Within SevenNet-0 (machine-learned potential), Na2SrSe2 in P-3m1, #164 is found to have a volume per atom of 28.3 Å³/atom.